Computed values

With rev-vdW-DF2//r²SCAN+rVV10, we obtain for the reaction [C4H10N]* + Hf(NMe2)4 → NMe2* + [C4H10N]Hf(NMe2)3 (Hf(NMe2)4 = tetrakis(dimethylamido)hafnium) at a full inhibitor layer of butylamine (bound by BuNH2 → C4H10N* + ½ H2; 6.1 per nm²), less one molecule per cell, on bare Cu(111) slab (1.48 nm² cell) (remark: not checked against measurements) a ΔE_rxn (separated reactants → adsorbed products) of 0.67 eV and an E(separated products) − E(separated reactants) of 0.42 eV.